Computed values

| crystal | space group | system | theory | remark | result |
|---|---|---|---|---|---|
| InSb3S6 | - | 2D sheet | WC | doubtful | conduction band minimum below the vacuum level 4.8 eV |
| tetragonal LaAu2Si2 | #139 | - | WC | - | density of states within about 0.2 eV of the Fermi energy 0.275 states/eV per atom |
| TaNb7P8 | Fmm2 | - | MACE-MPA-0 (machine-learned potential) | - | enthalpy of formation -1.0 eV per atom |
| PbSnO2 | - | 2D sheet | WC | - | hole eff. mass (directional harmonic avg.) 2.761 m₀ |
| Sn2Si3CGe4 | Imm2 | - | r2SCAN | - | enthalpy of formation 0.3 eV per atom |
| monoclinic ordered SnS0.5Te0.25Se0.25 | #6 | -2.4% biaxial strain in the (001) plane | HSE06@PBE | doubtful | theoretical E_g^dir 1.007 eV |
| ordered Zr0.5Ti0.5SbBr | - | 2D sheet | PBE | - | work function φ 4.7 eV |
| rhombohedral ordered Mg0.2Zn0.8S | #160 | - | SevenNet-0 (machine-learned potential) | - | mean atomic volume 21 Å3/atom |